CuZnGa<sub>4</sub> (space group #140)
functional: DFT-r2SCAN
average Bader volume per Cu atom: 13.7 Å3
average Bader volume per Zn atom: 14.4 Å3
average Bader volume per Ga atom: 16.9 Å3

Hf<sub>3</sub>Ni<sub>2</sub>Pd<sub>2</sub>P<sub>4</sub> (space group #6)
functional: DFT-r2SCAN
average Bader volume per Hf atom: 12.8 Å3
average Bader volume per Ni atom: 11.8 Å3
average Bader volume per Pd atom: 17.2 Å3
average Bader volume per P atom: 18.5 Å3

Tl2AgU2S6 (space group C2/m)
functional: r2SCAN+rVV10
average Bader volume per Tl atom: 30.8 Å3
average Bader volume per Ag atom: 20.3 Å3
average Bader volume per U atom: 18.8 Å3
average Bader volume per S atom: 28.9 Å3

LaRu2Si2 (space group I4/mmm)
functional: DFT-r2SCAN
average Bader volume per La atom: 20.5 Å3
average Bader volume per Ru atom: 19.4 Å3
average Bader volume per Si atom: 15.0 Å3

LiPbAuSe<sub>2</sub> (space group #13)
functional: r2SCAN+rVV10
average Bader volume per Li atom: 3.9 Å3
average Bader volume per Pb atom: 25.8 Å3
average Bader volume per Au atom: 29.3 Å3
average Bader volume per Se atom: 31.5 Å3

Ti<sub>2</sub>WGe<sub>2</sub> (space group #127)
functional: DFT-r2SCAN
average Bader volume per Ti atom: 10.2 Å3
average Bader volume per W atom: 20.5 Å3
average Bader volume per Ge atom: 18.2 Å3

CaHfSe<sub>3</sub> (space group #194)
functional: r2SCAN+rVV10
average Bader volume per Ca atom: 17.4 Å3
average Bader volume per Hf atom: 12.6 Å3
average Bader volume per Se atom: 33.8 Å3

CoZn<sub>7</sub> (space group #225)
functional: DFT-r2SCAN
average Bader volume per Co atom: 13.4 Å3
average Bader volume per Zn atom: 13.3 Å3

Ba<sub>2</sub>PdBi<sub>5</sub> (space group #107)
functional: r2SCAN+rVV10
average Bader volume per Ba atom: 28.8 Å3
average Bader volume per Pd atom: 27.9 Å3
average Bader volume per Bi atom: 37.5 Å3

Zr<sub>3</sub>Pd<sub>3</sub>Al<sub>2</sub> (space group #193)
functional: DFT-r2SCAN
average Bader volume per Zr atom: 16.2 Å3
average Bader volume per Pd atom: 24.4 Å3
average Bader volume per Al atom: 10.5 Å3

Pb<sub>2</sub>CdTeO<sub>6</sub> (space group #15)
functional: DFT-r2SCAN
average Bader volume per Pb atom: 20.6 Å3
average Bader volume per Cd atom: 14.0 Å3
average Bader volume per Te atom: 8.5 Å3
average Bader volume per O atom: 12.9 Å3

Na<sub>2</sub>PtO<sub>2</sub> (space group #71)
functional: DFT-r2SCAN
average Bader volume per Na atom: 8.4 Å3
average Bader volume per Pt atom: 24.4 Å3
average Bader volume per O atom: 13.2 Å3